Simulation summary

nickel monoaluminide (No. 221), O interstitial, other low-energy O site, coordination shell 3 Al + 2 Ni, distance to nearest ideal Ni position 1.47 Å | RPBE on rescaled r2SCAN geometries (remark: not checked against measurements) | ZPE-uncorrected site energy measured from the r2SCAN-preferred oxygen site (coordination of 2 Al and 2 Ni): 0.12 eV